Computed values

Task: estimate the r²SCAN result for HgBeTe2 (I-42d).
Answer: E_f -0.31 eV atom⁻¹